DFT results

GdMn2 [Cmcm, no. 63] was studied in DFT (r2SCAN), where its volume equals 20.0 Å³ per atom.